First-principles data

strontium zirconium ruthenium oxide (Sr₂ZrRuO₆) [P4/mmm] by LDA (remark: doubtful) → formation energy -2.87 eV per atom
tungsten(VI) sulfide [Pm-3m] by PW91 (remark: doubtful: it includes the strain energy of another functional's geometry) → formation energy -0.01 eV per atom